Computed values

According to r2SCAN+rVV10, rock salt ZnO with Mg on 33.3% of the cation sites (stress-free, one quasi-random Zn32Mg16O48 cell) (remark: not checked against measurements) has an a lattice parameter of 4.235 angstrom.
At the HISS level, interstitial Rh in diamond cubic Si in Fd-3m (net spin 1 μB at charge 0 and 0 μB at charge -1) shows a ΔQ in the one-dimensional configuration coordinate diagram (0/-1) of 5.16 amu^½ Å and a maximum atomic displacement between charge states 0 and -1 of 0.49 angstrom.